Calculated properties

PBE0-D3(BJ) run on gaseous [InH3]2 finished: shortest In-H distance (centre to ligand) = 1.706 Å, longest In-H distance (centre to ligand) = 1.943 Å, intrinsic atomic orbital charge on the central In = 0.50 e, Bader charge on the central In = 1.11 e, distance between the two central atoms = 2.942 Å